First-principles data

Q: What does DFT (r2SCAN) give for Ir₂O₂F₃(1 1 0) (C2/c) (8.7 Å film)?
A: The work function Φ is 5.74 eV.

Q: What does rev-vdW-DF2 give for a (100) film of VWRu (about 8 Å thick, with Os for the outermost Ru)?
A: The work function Φ is 4.36 eV.

Q: What does WC give for WRh₂(0 1 0) (Pnma) (4.3 Å film)?
A: The work function Φ is 4.80 eV.

Task: estimate the DFT (r2SCAN) result for NbNi(1 1 0) (P4/mmm) (7.6 Å film).
Answer: work function Φ 4.15 eV

Q: What does DFT-PBEsol give for HfTi₂Ga₂(1 0 0) (P4/mbm) (10.8 Å film)?
A: The work function Φ is 4.00 eV.

Task: estimate the DFT-PBEsol result for ordered Sc₀.₅In₀.₅N(1 0 0) (Pmma) (11.3 Å film).
Answer: work function Φ 3.90 eV

Task: estimate the hybrid DFT (HSE06) result for ZrV₄Ru₅(1 1 0) (P4/mmm) (8.4 Å film).
Answer: work function Φ 4.66 eV

Q: What does r2SCAN+SOC give for HfIrSn(1 1 0) (F4̄3m) (4.5 Å film)?
A: The work function Φ is 4.31 eV.